Calculated properties

Compound & Space group & Functional & Remark & Result \\
\hline
GeS2O6 & P21/c & r²SCAN & - & formation energy from the elements -1.36 eV per atom \\
MoSeO6 & Pmn21 & r²SCAN+rVV10 & doubtful: it includes the strain energy of another functional's geometry & formation energy from the elements -1.11 eV per atom \\
monoclinic GaSeTeTl & Cm & HSE06 & - & calculated E_gap 0.52 eV \\
trigonal Ge7Si & P3m1 & HSE06@PBE & - & calculated direct band gap 0.644 eV \\